Simulation summary

NdFeSi (P4/nmm), (001) surface, ending in Nd over Si
functional: r2SCAN
azimuthally averaged tensile surface stress: 1.0 N/m

AlCuY (P-62m, No. 189), (10-10) facet, top layer Y, then Cu
functional: r2SCAN
azimuthally averaged tensile surface stress: 1.0 N/m

CoGeS (P21/c), (100) surface, ending in Ge over Co
functional: r2SCAN
azimuthally averaged tensile surface stress: -0.4 N/m

half-Heusler BiNiSc, (1 1 0) facet, top layer BiNiSc, then BiNiSc
functional: r2SCAN
azimuthally averaged tensile surface stress: 1.1 N/m

Ca2Sb2O2Se3 (C2/m, No. 12), (1 1 0) facet, top layer Se, then SbO
functional: r2SCAN
azimuthally averaged tensile surface stress: 0.3 N/m

TiAs (P63/mmc), (0001) surface, ending in half a plane of As over Ti
functional: r2SCAN
azimuthally averaged tensile surface stress: 0.3 N/m

Rh2SrP2 (I4/mmm, No. 139), (0 0 1) facet, top layer half a layer of Sr, then P
functional: r2SCAN
azimuthally averaged tensile surface stress: 0.9 N/m

AgPd4Ca (F-43m, No. 216), (1 0 0) facet, top layer half a layer of Ag, then 2 Pd
functional: r2SCAN
azimuthally averaged tensile surface stress: 0.8 N/m

IrPdAg2F8 (P-1, No. 2), (0 1 0) facet, top layer Ag, then F
functional: r2SCAN
azimuthally averaged tensile surface stress: -0.3 N/m

Hg3Li (P63/mmc, No. 194), (0001) facet, top layer Hg3Li, then Hg3Li
functional: r2SCAN
azimuthally averaged tensile surface stress: 0.9 N/m

Y6MgIn5 (Cmmm), (001) surface, ending in half a plane of MgIn2 over 3 Y
functional: r2SCAN
azimuthally averaged tensile surface stress: 0.8 N/m

Au3SrGe (P4/nmm, No. 129), (1 0 0) facet, top layer half a layer of SrAuGe, then 2 Au
functional: r2SCAN
azimuthally averaged tensile surface stress: 0.5 N/m